With HSE, we obtain for a chemically disordered alloy of Ga₀.₅₁₁In₀.₄₈₉As in #216 a theoretical band gap with SOC of 0.71 eV and a theoretical band-gap bowing of 0.54 eV.
With HSE, we obtain for a chemically disordered alloy of CuSc₀.₅Al₀.₅O₂ in #194 a theoretical band gap with SOC of 3.56 eV, a theoretical lowest direct bandgap of 3.79 eV and a theoretical band-gap bowing of 0.80 eV.
Calculations on a chemically disordered alloy of MgGe₀.₁₂₅Si₀.₈₇₅N₂ in #33 with HSE yield a theoretical band gap with SOC of 5.35 eV, a theoretical lowest direct bandgap of 5.79 eV and a theoretical band-gap bowing of 0.36 eV.
With HSE, we obtain for a chemically disordered alloy of CuGa₀.₃₇₅Al₀.₆₂₅S₂ in #122 a theoretical band gap with SOC of 2.67 eV and a theoretical band-gap bowing of 0.45 eV.
With HSE, we obtain for a chemically disordered alloy of Y₀.₁₃₃In₀.₈₆₇N in #186 a theoretical band gap with SOC of 1.17 eV.
Calculations on monoclinic Mo₂SbS₂ in #11 with r²SCAN yield a theoretical band gap with SOC of 0.00 eV.
With r²SCAN, we obtain for monoclinic Na₂BiUO₆ in #14 a theoretical band gap with SOC of 0.00 eV.
With HSE, we obtain for a chemically disordered alloy of Y₀.₇₅₄Sc₀.₂₄₆N in #225 a theoretical band gap with SOC of 1.06 eV, a theoretical lowest direct bandgap of 1.62 eV and a theoretical band-gap bowing of -0.13 eV.
Calculations on a chemically disordered alloy of ZnSi₀.₅Ge₀.₅P₂ in #122 with HSE yield a theoretical band gap with SOC of 1.95 eV, a theoretical lowest direct bandgap of 2.00 eV and a theoretical band-gap bowing of 0.08 eV.
Calculations on a chemically disordered alloy of Al₀.₆₃₃In₀.₃₆₇N in #186 with HSE yield a theoretical band gap with SOC of 3.00 eV and a theoretical band-gap bowing of 3.42 eV.
With HSE, we obtain for a random alloy of Y0.5In0.5TaO4 in P2/c a theoretical band gap with SOC of 5.44 eV.
With HSE, we obtain for a chemically disordered alloy of YP₀.₅V₀.₅O₄ in #141 a theoretical band gap with SOC of 4.75 eV and a theoretical band-gap bowing of 6.05 eV.
Calculations on a chemically disordered alloy of Mg₀.₃₇₁Cd₀.₆₂₉Te in #216 with HSE yield a theoretical band gap with SOC of 1.91 eV and a theoretical band-gap bowing of 0.23 eV.
With HSE, we obtain for a chemically disordered alloy of Cu₂CdGeTe₃.₆Se₀.₄ in #121 a theoretical band gap with SOC of 0.53 eV, a theoretical band-gap bowing of 0.38 eV and a SOC-corrected bandgap bowing parameter of 0.67 eV.
With HSE, we obtain for a chemically disordered alloy of Se₀.₂₅Te₀.₇₅O₃ in #167 a theoretical band gap with SOC of 2.54 eV and a theoretical band-gap bowing of 1.26 eV.
Calculations on a chemically disordered alloy of Sc₀.₇₅La₀.₂₅VO₄ in #141 with HSE yield a theoretical band gap with SOC of 4.17 eV and a theoretical band-gap bowing of 0.57 eV.